DFT results

Compound	System	Theory	Remark	ΔE_seg (bulk Mo substitutional reference, negative = exothermic segregation) [eV]
V at the Σ3 (112)[1-10] symmetric tilt grain boundary of bcc Mo	Mo-site substitution at the site of greatest compression, GB area per solute 0.73 nm²	r²SCAN	this method missed its lab check	0.11